Simulation summary

When Tl2ICl (No. 38) (biaxially strained by -0.5% in the (001) plane) is calculated with HSE06, the calculated smallest direct gap is 2.332 eV.

When Ta4WMoAg2 (No. 38) (at the lattice parameters of Ta4WMoRu2) is calculated with LAK, the density of states within about 0.2 eV of the Fermi level is 0.712 states/eV per atom.